Computed values

Ca2MnV2O8 (No. 12) by PBEsol+DMFT -> largest paramagnetic-state d-shell local moment at long times 2.927 μB, maximum short-time (τ = 0) d-shell moment 3.106 μB
Ta3Co4Ge2Si2 (No. 71) by r²SCAN -> electronic density of states near the Fermi level (within about 0.4 eV) 0.472 states/eV per atom
YCu3Al2 (No. 191), neutral Y-on-Al antisite (Y_Al), 54-atom cell, μ_i = μ_i(pure element) by HSE06 (remark: doubtful: it includes the strain energy of another functional's geometry) -> energy of formation 2.0 eV
CaAu7 (No. 225), neutral Ca-on-Au antisite (Ca_Au) (next to 12 Au), 32-atom supercell, Ca-rich conditions by MACE-MPA-0 (machine-learned potential) -> energy of formation -2.5 eV
YScCu2Te4 (No. 10), La on the Y site (La_Y), 1-in-4 replacement by PBE0 -> calculated maximum bandgap in the neighbourhood of the Fermi energy 1.510 eV, calculated electronic gap between occupied and empty levels 1.510 eV
HfZr2O (No. 52), neutral missing O atom (V_O), 32-atom cell, μ_i = μ_i(pure element) by HSE06 (remark: doubtful: it includes the strain energy of another functional's geometry) -> energy of formation 5.8 eV
ScMnCo2C (P2/m) by r²SCAN -> electronic density of states near the Fermi level (within about 0.4 eV) 0.629 states/eV per atom, spin polarization near the Fermi level -9.55 %, largest local magnetic moment (spin contribution) 2.265 μB
MgZrN2 (I41/amd), (110) surface, 4.7 Å film by HSE06 -> ⟨d_NN⟩ 2.117 Å, film thickness (nucleus to nucleus) 3.048 Å, shortest interatomic distance 2.075 Å
TlSe-type InGaTe2 (I4/mcm), (100) surface, 4.1 Å film by LDA -> IP 5.2 eV
ZrTiAg (No. 107) by HSE12+SOC -> calculated E_gap 0.0 eV
ZrTa2WC4 (I-4m2), (100) surface, 4.5 Å film by r²SCAN (remark: doubtful) -> electronic density of states near the Fermi level (within about 0.2 eV) 0.301 states/eV per atom
V3Rh7 (No. 12), (110)-oriented surface, 14.5 Å thick film by PBEsol -> electronic density of states near the Fermi level (within about 0.2 eV) 0.977 states/eV per atom
AgCu2PS4 (No. 31), Au on the Ag site (Au_Ag), 1-in-4 replacement by vdW-DF3-opt1 (remark: doubtful: it includes the strain energy of another functional's geometry) -> substitutional energy 0.6 eV
CuIn2Sb2 (P21/c), (001) surface, 8.4 Å film by HISS+SOC (remark: doubtful: it includes the strain energy of another functional's geometry) -> γ_surf 0.3 J/m²
M-type LuTaO4, Au on the Ta site (Au_Ta), 1-in-4 replacement by PBEsol -> substitutional energy 11.8 eV
NbWV2S5Te3 (No. 6) by PBEsol+DMFT -> largest paramagnetic-state d-shell local moment at long times 0.809 μB, maximum short-time (τ = 0) d-shell moment 1.949 μB, quasi-particle mass in units of the bare band mass 1.425